{"formula": "MgO", "sg": "Fm-3m", "case": "N on O's site", "xc": "r2SCAN, against HSE06's band edges", "donor ionization energy [eV]": 5.30, "EA − EV [eV]": 2.63, "deepest defect energy level (above the VBM or below the CBM, whichever is closer) [eV]": 2.63}
{"formula": "TlPd2Se3", "sg": "P-3m1", "case": "element: Tl", "xc": "r2SCAN+rVV10, harmonic", "r2SCAN-calculated lowest optical vibrational frequency at Γ (minus sign for imaginary modes) [1/cm]": 51, "highest Γ-point phonon frequency without LO-TO splitting (r2SCAN) [1/cm]": 235, "minimum r2SCAN phonon frequency at cell-doubling zone-boundary points (negative if imaginary) [1/cm]": 30, "r2SCAN most negative phonon frequency (0 if no imaginary modes) [1/cm]": 0, "highest lattice vibrational frequency from the r2SCAN meta-GGA [1/cm]": 239, "mode-averaged phonon frequency ω_avg from the r2SCAN meta-GGA [1/cm]": 138}
{"formula": "FeAl31O48", "sg": "R3", "xc": "r2SCAN", "formation energy [eV atom⁻¹]": -3.25}
{"formula": "GaSbTe2", "sg": "R-3m", "xc": "r2SCAN+rVV10", "compression modulus [GPa]": 41}
{"formula": "Nb5Ge3B(11-22) surface", "sg": "P6_3/mcm", "xc": "r2SCAN", "WF [eV]": 4.26}
{"formula": "Mg15SnTe8S8(20-3) surface", "sg": "C2", "xc": "r2SCAN", "surface formation energy [J/m2]": 0.45}
{"formula": "Ni2MnGa", "sg": "Fm-3m", "observed": "ordered moment 2.27 μB (for Mn, 230 K, Mn on Mn site), saturation magnetisation 0.603 T (Heusler, 290 K)", "xc": "r2SCAN+rVV10", "largest local moment [μ_B]": 3.63, "μ_0M_s [T]": 1.16, "modulus of the electron spin polarization P(EF) [%]": 56, "E(lowest non-FM order) − E(FM) [meV per magnetic atom]": 40}
{"formula": "Gd5Pd2Sb", "sg": "I4/mcm", "xc": "r2SCAN", "formation energy [eV atom⁻¹]": -0.78}
{"formula": "Cr8O21", "sg": "P-1", "xc": "r2SCAN", "magnetization M [Bohr magnetons per atom]": 0.00}
{"formula": "Ba7Sr8Ge(O2)16", "sg": "P1", "xc": "r2SCAN", "magnetization M [Bohr magnetons per atom]": 0.00}
{"formula": "NaCaAs", "sg": "P4/nmm", "xc": "HSE06", "theoretical energy gap [eV]": 1.71}
{"formula": "Y3GaO6", "sg": "Cmc2_1", "xc": "r2SCAN", "modulus of rigidity [GPa]": 68, "E-modulus [GPa]": 178}
{"formula": "Y6In2N", "sg": "Fm-3m", "xc": "r2SCAN", "modulus of rigidity [GPa]": 42, "E-modulus [GPa]": 104}
{"formula": "Mg3V2O8", "sg": "Cmce", "xc": "DD-r2SCANH", "bandgap difference (lowest direct − fundamental, DD-r2SCANH) [eV]": 0.02}
{"formula": "EuH(111) surface", "sg": "Fm-3m", "xc": "r2SCAN", "remark": "on (111), next to Eu", "H2 dissociated-state energy with the fragments next to each other (r2SCAN meta-GGA) [eV]": -1.64}
{"formula": "CdZn2S3(010) surface", "sg": "Cmc2_1", "xc": "r2SCAN", "surface formation energy [J/m2]": 0.47}